Computed values

Ba2Bi2Zn (100) surface (space group Cmc21, orthorhombic), 9.7 Å thin film / PBEsol / mean distance to the closest neighbouring atom 2.993 Å / distance between the top and bottom atomic planes of the slab 7.933 Å / shortest interatomic distance 2.711 Å
YC (space group C2/m), (010) surface, 5.2 Å film / r2SCAN / mean distance to the closest neighbouring atom 1.869 Å / distance between the top and bottom atomic planes of the slab 3.402 Å / shortest interatomic distance 1.335 Å